Compound; System; Method; Remark; Vertical +2 → +1 trap level referenced to the VBM of 4H-SiC [eV]; Franck-Condon shift in the final state of the +2 → +1 charge transition [eV]; Vertical +1 → +2 trap level referenced to the VBM of 4H-SiC [eV]; Franck-Condon shift in the final state of the +1 → +2 charge transition [eV]; Offset ΔQ of the potential energy minima in the configuration coordinate diagram, +2/+1 [amu^½ Å]
C vacancy near the SiO2/4H-SiC(0001) and (000-1) interfaces; in 4H-SiC, 3.8 Å from Si-face SiO2/4H-SiC(0001) interface 1, site coordinated by 4 Si; DFT-HSE06; "one site in one model; this method missed its lab check"; 1.81; 0.42; 0.90; 0.49; 1.5
O vacancy near the Al2O3/4H-SiC(0001) interface; 0.8 Å into the amorphous Al2O3 from interface 1, the Si face, (0001), of 4H-SiC against Al2O3, at a site bonded to 1 Al + 1 Si; DFT-HSE06; "one site in one model; a metastable level; a lower structure may be missing; this method missed its lab check; includes rebonding"; 2.59; 1.38; -0.08; 1.29; 7.3